Calculated properties

[r2SCAN] nickel platinum silicide (Ni7PtSi8) (P-1): mean E_vac for a set of vacancies = 1.17 eV
[HSE06] calcium niobium fluoride (CaNbF6) (R-3m): heat of formation = -3.6 eV per atom
[r2SCAN] intermetallic Ti3Tc2In (P4/mmm): heat of formation = -0.5 eV per atom
[r²SCAN+rVV10] SrAg2SiSe4 (I-42m): density = 5.47 g cm⁻³, formation energy with respect to competing phases = 6 meV atom⁻¹, cohesive energy = 3.85 eV per atom
[r2SCAN] zinc-blende GaBi (F-43m): density = 7.22 g cm⁻³, formation energy with respect to competing phases = -25 meV atom⁻¹, cohesive energy = 2.59 eV per atom, electronic DOS g(E_F) = 0.05 per eV per atom
[r2SCAN] thallium dysprosium selenide (TlDySe2) (R-3m), V_Se^{×} center, Se-rich: E_f = 4.2 eV
[r2SCAN] ZnMg2SeS2 (Cmc21), V_Zn^{×} center, Zn-rich: E_f = 4.2 eV
[r²SCAN+rVV10] HfBe2 (P6/mmm), (0001) surface: surface energy γ = 2.7 J/m^2